| crystal | space group | method | density of states within about 0.4 eV of the Fermi level [states/eV per atom] |
|---|---|---|---|
| NiPt2Hf | P4/mmm | r²SCAN+rVV10 | 0.242 |